Calculated properties

Within RPBE, Mo on Al sites at the coincidence-matched bcc Ta(110)/NiAl(110) interface (one solute atom per 0.70 nm², matched at 2:3 surface cells, rotated by 0°, Ta strained by 0.1% and 0.1%) (remark: not checked against measurements; an idealized interface, with no sites tried inside the Ta) is found to have an energy of the solute at its most stable segregation site minus that on a substitutional site in bulk NiAl of -0.60 eV.
Within RPBE+D4, Ti replacing Ni at the coincidence-site interface joining the (110) face of NiAl to a graphene bilayer (one solute atom per 1.04 nm², matched at 9:20 surface cells, rotated by 30°, graphene strained by 0.8% and -1.2%) (remark: not checked against measurements; an idealized interface, with no sites tried inside the graphene; its dispersion energy is unsure; its electronic state is unsure; the solute relaxes over 1 Å off that site) is found to have an energy of the solute at its most stable segregation site minus that on a substitutional site in bulk NiAl of -1.51 eV.